## Ti₄GaSn in P6̄m2, hexagonal, (112̄0) plane strained biaxially by -1.5%
DFT-PBEsol results
remark: without LO-TO splitting
highest Γ-point phonon frequency: 332 cm⁻¹

## ottemannite ditin trisulfide
rVV10 results
remark: without LO-TO splitting
highest Γ-point phonon frequency: 294 cm⁻¹

## strontium titanium oxide (SrTiO₃) in R3̄, rhombohedral, (101̄0) plane strained biaxially by +3%
HSE06+BSE results
binding energy of the lowest Q = 0 exciton: 1.011 eV
excitation energy of the lowest-lying bright excitonic state: 4.268 eV
589 nm refractive index with excitonic contributions included: 2.176
experiment: unstrained SrTiO3 (cubic, Pm-3m): refractive index 2.38 (at 656.3 nm)

## BaCaCu₂P₂ in P3̄m1, trigonal
DFT-PBEsol results
bulk modulus: 74 GPa